Calculated properties

When ruthenium replacing tantalum ($\mathrm{Ru_{Ta}}$) in orthorhombic tritantalum pentanitride (on the 8f site with 6 N neighbours at a mean 2.09 Å) is calculated with r2SCAN (remark: the spin is unsure), the Ru local moment for q = 0 (PAW sphere) is 1.87 μB, the Ru local moment for q = -1 (PAW sphere) is 1.38 μB and the Ru local moment for q = -2 (PAW sphere) is 0.74 μB.